## gas-phase ion-pair formation e⁻ + Mg(OH)(hfac) → Mg(OH)⁺ + hfac⁻ + e⁻, hfac: hexafluoroacetylacetonato
r2SCAN-D4//ωB97X-D3(BJ) results
remark: not checked against measurements
thermochemical threshold energy at 0 K: 8.73 eV

## surface-fluorinated wurtzite ZnO(10-10), θ(F) = 11.9 nm⁻², ligand transfer F* + SiBr(CH3)3 → Br* + SiF(CH3)3, which hands Br to a top Zn atom (originally bonded to 4 F and 1 O), 1.34 nm² cell
rev-vdW-DF2//r2SCAN+rVV10 results
remark: r2SCAN+rVV10 missed its lab check on barriers; the barrier may be largely the molecule's release from another site; the surface is metastable, as it has a lower form
activation barrier (from the adsorbed state): 0.71 eV
transition-state energy (relative to the separated reactants): 0.02 eV
reverse barrier (from the adsorbed products): 1.06 eV